## ZnNi4U (F-43m, #216), neutral nickel vacancy defect, 24-atom supercell, referenced to the pure elements
r2SCAN results
remark: doubtful: it includes the strain energy of another functional's geometry
formation energy: 1.53 eV